First-principles data

Crystal & Space group & Method & Heat of formation [eV per atom] \\
\hline
TiV3Rh4 & I4/mmm & RPA@r2SCAN & -0.48 \\